Computed values

RhCl2* → RhCl* + Cl* on Al/Rh-terminated RhAl(110) with 7.9 preadsorbed CH per nm², 1.01 nm² of surface per periodic cell by RPBE//rev-vdW-DF2 (remark: the barrier may be too high, as the path starts above the reactants' lowest state; the saddle has no imaginary mode on a rigid slab; the surface itself rearranges; the layer rearranges into a higher form than its reference, and a lower one may exist; the search may have missed a lower arrangement of the layer; the barrier may be too low, as DFT didn't follow the whole path) => transition-state destabilization relative to the clean surface, both energies referenced to the gas (positive = less stable) -0.32 eV
(CH3)2NNH2(ads) → N(CH3)2(ads) + NH2(ads) on Ru(0001) at a 1,3-cyclohexadiene precoverage of 1.9 nm⁻², 1.59 nm² cell, chd: 1,3-cyclohexadiene by rev-vdW-DF2 (remark: this method missed its lab check on clean surfaces' barriers; the clean surface's cell may differ in width) => transition-state destabilization relative to the clean surface, both energies referenced to the gas (positive = less stable) 0.46 eV
HCOOH(a) → HCO(a) + OH(a) on Mo(110) precovered with 1.7 × 10¹⁴ (CH3)3CN/cm², 1.75 nm² of surface per periodic cell by optB88-vdW//rev-vdW-DF2 (remark: the same calculation in rev-vdW-DF2 missed its lab check on clean surfaces' barriers; the clean surface's cell may differ in width) => transition-state destabilization relative to the clean surface, both energies referenced to the gas (positive = less stable) -0.02 eV
reaction Ni(CH2CHCH2)2* → Ni(CH2CHCH2)* + CH2CHCH2* on Ni-terminated δ-Ni2Si(100) (axes b < a < c) precovered with 7.6 H per nm², 1.05 nm² of surface per periodic cell by optB88-vdW//rev-vdW-DF2 (remark: the same calculation in rev-vdW-DF2 missed its lab check on clean surfaces' barriers; it binds differently on the clean surface) => transition-state destabilization relative to the clean surface, both energies referenced to the gas (positive = less stable) 0.19 eV
cleavage of SiH2I2* into SiH2I* and I* on CsCl-structured RuSi(110) with Ru/Si termination and 5.1 preadsorbed I per nm², 0.97 nm² of surface per periodic cell by rev-vdW-DF2 (remark: this method missed its lab check on clean surfaces' barriers; the barrier may be too low, as DFT didn't follow the whole path; it binds differently on the clean surface; the clean surface's value is doubtful) => transition-state destabilization relative to the clean surface, both energies referenced to the gas (positive = less stable) 1.89 eV
decomposition of CH3OH* into CH2OH* and H* over Ir(211) with MeCp preadsorbed at 1.6 × 10¹⁴ cm⁻², 1.82 nm² of surface per periodic cell by RPBE//rev-vdW-DF2 (remark: the clean surface's cell may differ in width) => transition-state destabilization relative to the clean surface, both energies referenced to the gas (positive = less stable) 0.28 eV
SiH3N(CH3)2* → N(CH3)2* + SiH3* on silicon-terminated C54-TiSi2(111) with 5.9 preadsorbed I/nm², 1.36 nm² of surface per periodic cell by rev-vdW-DF2 (remark: this method missed its lab check on clean surfaces' barriers; the layer has a lower arrangement that the search missed; the surface itself rearranges; it binds differently on the clean surface; the clean surface's value is doubtful) => transition-state destabilization relative to the clean surface, both energies referenced to the gas (positive = less stable) 0.73 eV
reaction Rh(EtCp)(cod)* → Rh(EtCp)* + cod* on Rh(211) precovered with 7.9 O per nm², 1.78 nm² cell, cod: 1,5-cyclooctadiene by RPBE//rev-vdW-DF2 (remark: the layer rearranges into a higher form than its reference, and a lower one may exist; the clean surface was searched harder than the layer; DFT didn't follow the whole path; it binds differently on the clean surface; the clean surface's value is doubtful) => transition-state destabilization relative to the clean surface, both energies referenced to the gas (positive = less stable) 1.69 eV
reaction NiCp(NO)* → Ni(cyclo[CCHCHCHCH])(NO)* + H* on Al/Ni-terminated NiAl(110) precovered with 3.0 (Cp) per nm², 1.64 nm² of surface per periodic cell by optB88-vdW//rev-vdW-DF2 (remark: the same calculation in rev-vdW-DF2 missed its lab check on clean surfaces' barriers; the clean surface's cell may differ in width) => transition-state destabilization relative to the clean surface, both energies referenced to the gas (positive = less stable) 0.55 eV
SiH3SiH2SiH2–H bond-breaking step Si3H8* → SiH3SiH2SiH2* + H* on Si-terminated CoSi2(111) with 3.4 acac nm⁻² preadsorbed, 1.49 nm² cell, acac: acetylacetonate by rev-vdW-DF2 (remark: this method missed its lab check on clean surfaces' barriers; the layer has a lower arrangement that the search missed; the clean surface's cell may differ in width; the clean surface's value is doubtful; it binds differently on the clean surface) => transition-state destabilization relative to the clean surface, both energies referenced to the gas (positive = less stable) 1.23 eV
SiH3CH3(ads) → SiH2CH3(ads) + H(ads) on MoSi2(112) (tetragonal, Si termination, Cl precoverage 8.1 nm⁻²), 1.24 nm² of surface per periodic cell by RPBE//rev-vdW-DF2 (remark: the layer has a lower arrangement that the search missed; the surface itself rearranges; the layer rearranges into a higher form than its reference, and a lower one may exist; may include a further rebuilding of the surface; it binds differently on the clean surface) => transition-state destabilization relative to the clean surface, both energies referenced to the gas (positive = less stable) 2.04 eV
Si2H6* → 2 SiH3* step on the Si-terminated Mo3Si(110) surface at a precoverage of 3.0 CO per nm², 1.35 nm² of surface per periodic cell by optB88-vdW//rev-vdW-DF2 (remark: the same calculation in rev-vdW-DF2 missed its lab check on clean surfaces' barriers; the clean surface's value is doubtful) => transition-state destabilization relative to the clean surface, both energies referenced to the gas (positive = less stable) 0.01 eV
reaction H2* + I* → HI* + H* on Al-terminated Al3Ta(110) precovered with 6.5 I per nm², 1.4 nm² of surface per periodic cell by rev-vdW-DF2 (remark: this method missed its lab check on clean surfaces' barriers; the layer has a lower arrangement that the search missed; the layer rearranges into a higher form than its reference, and a lower one may exist; only an estimate, as no saddle converged) => transition-state destabilization relative to the clean surface, both energies referenced to the gas (positive = less stable) 0.92 eV
the reaction NbI5* + H* → NbI4* + HI* on Si-terminated NbSi2(10-12) precovered with 9.8 H per nm², 1.53 nm² cell by optB88-vdW//rev-vdW-DF2 (remark: the same calculation in rev-vdW-DF2 missed its lab check on clean surfaces' barriers; the barrier may be too high, as the path starts above the reactants' lowest state; the surface itself rearranges; the layer rearranges into a higher form than its reference, and a lower one may exist) => transition-state destabilization relative to the clean surface, both energies referenced to the gas (positive = less stable) 1.71 eV
the reaction H2* → 2 H* on Al/Sc-terminated Al3Sc(111) precovered with 8.6 Cl per nm², 1.16 nm² cell by r²SCAN+rVV10//rev-vdW-DF2 (remark: the same calculation in rev-vdW-DF2 missed its lab check on clean surfaces' barriers; it binds differently on the clean surface) => transition-state destabilization relative to the clean surface, both energies referenced to the gas (positive = less stable) 0.26 eV
reaction Ru(dmbd)(CO)3* → Ru(CO)3* + dmbd* on Al-terminated RuAl(100) precovered with 16.1 H per nm², 1.61 nm² cell, dmbd: 2,3-dimethylbutadiene by r²SCAN+rVV10//rev-vdW-DF2 (remark: the same calculation in rev-vdW-DF2 missed its lab check on clean surfaces' barriers; DFT didn't follow the whole path; the clean surface's value is doubtful; it binds differently on the clean surface) => transition-state destabilization relative to the clean surface, both energies referenced to the gas (positive = less stable) -1.62 eV
the reaction Ni(CH2CHCH2)(Cp)* → Ni(Cp)* + CH2CHCH2* on Si-terminated NiSi2(111) precovered with 5.2 I per nm², 1.15 nm² cell by r²SCAN+rVV10//rev-vdW-DF2 (remark: the same calculation in rev-vdW-DF2 missed its lab check on clean surfaces' barriers; it binds differently on the clean surface) => transition-state destabilization relative to the clean surface, both energies referenced to the gas (positive = less stable) 0.81 eV
splitting of surface-bound CoH(PF3)4 into surface-bound Co(PF3)4 and H on the Co/Si-terminated (100) face of CoSi already carrying 6.4 adsorbed chlorine atoms per square nanometer, 1.56 nm² of surface per periodic cell by RPBE//rev-vdW-DF2 (remark: the clean surface's value is doubtful) => transition-state destabilization relative to the clean surface, both energies referenced to the gas (positive = less stable) 1.66 eV